Computed values

| crystal | space group | system | theory | remark | result |
|---|---|---|---|---|---|
| CGe$_5$Si$_2$ | P3m1, no. 156 | (11$\bar{2}$0) surface, film 9.4 angstroms in thickness | r²SCAN | doubtful: it includes the strain energy of another functional's geometry | surface energy 0.50 J/m² |
| AsGa$_2$N | P$\bar{4}$m2, no. 115 | neutral V$_\text{Ga}$ defect, 32-atom cell, chemical potentials of the pure elements | PET-MAD-S 1.6 (machine-learned potential) | - | formation energy E$_f$ 1.57 eV |
| ordered Ge$_{0.5}$Si$_{0.5}$O$_2$ | P2$_1$/c, no. 14 | - | r²SCAN | - | enthalpy of formation -2.33 eV atom⁻¹ |
| Pt3Au | C2/c | neutral Au vacancy, 32-atom cell, Pt-rich | GGA-PBEsol | - | formation energy E$_f$ 1.05 eV |
| As$_2$CoMn | Pmn2$_1$, no. 31 | (100) surface, film 3.4 angstroms in thickness | GGA-PBE | - | DOS within ~0.2 eV of E$_F$ 0.748 states/eV per atom; degree of spin polarisation around E$_F$ -7.16 %; maximum local spin moment 2.585 Bohr magnetons |
| Ga3Al3As3SbP2 | P31m | - | PBEsol0 | doubtful: it includes the strain energy of another functional's geometry | energy of mixing ΔE$_{mix}$ (reference states: GaAlAsSb and GaAlAsP, both in space group P3m1) -5.570 meV/atom |
| ordered Sn$_{0.25}$Si$_{0.75}$O$_2$ | C2, no. 5 | - | GGA-PBEsol | doubtful: two programs disagree under PBEsol | Poisson's ratio (Hill) -0.105; longitudinal sound velocity v$_l$ (polycrystalline) 3.788 km/s |
| O$_{12}$Sr$_4$TiZr$_3$ | Im$\bar{3}$m, no. 229 | - | SevenNet-0+D3(BJ) (machine-learned potential) | - | V/N 13.9 Å³ per atom |